Crystal, Symmetry, Functional, Result
Ca3Al2N4, P21/c, r2SCAN, electron density of states mass 0.41 m_e; effective density of conduction states at 300 K 6.7e+18 per cm³; distance to the next conduction band 0.34 eV; hole mass 4.8 m_e; hole density of states mass 9.5 m_e; effective density of valence states at 300 K 7.3e+20 per cm³
KNaUBr6, P-31c, r2SCAN+U, electron density of states mass 15 m_e; effective density of conduction states at 300 K 1.4e+21 per cm³; distance to the next conduction band of its spin 0.00 eV; distance to the conduction bottom of the other spin 1.00 eV; hole mass 21 m_e; hole density of states mass 14 m_e
K2Ni(H2P2O7)2·2H2O, P-1, r2SCAN+U, electron density of states mass 13 m_e; effective density of conduction states at 300 K 1.2e+21 per cm³; distance to the next conduction band of its spin 0.01 eV; distance to the conduction bottom of the other spin 0.65 eV; hole mass 11 m_e; hole density of states mass 9.0 m_e
La4Cu4O4SeS3, P4mm, r2SCAN, electron density of states mass 0.83 m_e; effective density of conduction states at 300 K 1.9e+19 per cm³; distance to the next conduction band 0.30 eV; hole mass 1.1 m_e; hole density of states mass 2.4 m_e; effective density of valence states at 300 K 9.1e+19 per cm³
Ga2Sn2S5, Pna21, r2SCAN, electron density of states mass 1.8 m_e; effective density of conduction states at 300 K 6e+19 per cm³; distance to the next conduction band 0.00 eV; hole mass 0.70 m_e; hole density of states mass 1.6 m_e; effective density of valence states at 300 K 5e+19 per cm³
BaAl(BO3)F2 (BABF), P-62c, r2SCAN, electron density of states mass 0.46 m_e; effective density of conduction states at 300 K 7.9e+18 per cm³; distance to the next conduction band 1.07 eV; hole mass 5.4 m_e; hole density of states mass 18 m_e; effective density of valence states at 300 K 2e+21 per cm³
C12H10N2PtS2, C2/c, r2SCAN+rVV10, electron density of states mass 5.6 m_e; effective density of conduction states at 300 K 3.3e+20 per cm³; distance to the next conduction band 0.00 eV; hole mass 4.6 m_e; hole density of states mass 4.5 m_e; effective density of valence states at 300 K 2.4e+20 per cm³
CuV2(P2O7)2, P21/c, r2SCAN+U, electron density of states mass 11 m_e; effective density of conduction states at 300 K 9.5e+20 per cm³; distance to the next conduction band of its spin 0.00 eV; distance to the conduction bottom of the other spin 2.12 eV; hole mass 5.6 m_e; hole density of states mass 3.5 m_e
Li2MnF4, P4322, r2SCAN+U, electron density of states mass 0.41 m_e; effective density of conduction states at 300 K 6.5e+18 per cm³; distance to the next conduction band of its spin 1.79 eV; distance to the conduction bottom of the other spin 0.72 eV; hole mass 17 m_e; hole density of states mass 14 m_e
CsRh(HF2)F4, P-1, r2SCAN, electron density of states mass 16 m_e; effective density of conduction states at 300 K 1.5e+21 per cm³; distance to the next conduction band of its spin 1.85 eV; distance to the conduction bottom of the other spin 1.43 eV; hole mass 11 m_e; hole density of states mass 8.8 m_e
SrSb2S4, Cc, r2SCAN+rVV10, electron density of states mass 2.2 m_e; effective density of conduction states at 300 K 8.4e+19 per cm³; distance to the next conduction band 0.30 eV; hole mass 1.1 m_e; hole density of states mass 2.2 m_e; effective density of valence states at 300 K 8e+19 per cm³
CsMgRhCl6, P312, r2SCAN+rVV10, electron density of states mass 14 m_e; effective density of conduction states at 300 K 1.4e+21 per cm³; distance to the next conduction band 0.02 eV; hole mass 13 m_e; hole density of states mass 15 m_e; effective density of valence states at 300 K 1.4e+21 per cm³
K2LiNpS4, P2/m, r2SCAN, electron density of states mass 7.5 m_e; effective density of conduction states at 300 K 5.1e+20 per cm³; distance to the next conduction band of its spin 0.01 eV; hole mass 3.2 m_e; hole density of states mass 6.3 m_e; effective density of valence states at 300 K 4e+20 per cm³
C14H12CoN2O10, P-1, r2SCAN+rVV10, electron density of states mass 1.7 m_e; effective density of conduction states at 300 K 5.8e+19 per cm³; distance to the next conduction band of its spin 0.02 eV; distance to the conduction bottom of the other spin 0.01 eV; hole density of states mass 19 m_e; effective density of valence states at 300 K 2e+21 per cm³
TlNi3O6, C2/m, r2SCAN+U, electron density of states mass 2.4 m_e; effective density of conduction states at 300 K 9.6e+19 per cm³; distance to the next conduction band of its spin 0.21 eV; distance to the conduction bottom of the other spin 0.66 eV; hole mass 2.9 m_e; hole density of states mass 4.8 m_e
KAlPH, P63mc, r2SCAN, electron density of states mass 1.1 m_e; effective density of conduction states at 300 K 2.8e+19 per cm³; distance to the next conduction band 0.20 eV; hole mass 1.0 m_e; hole density of states mass 3.4 m_e; effective density of valence states at 300 K 1.6e+20 per cm³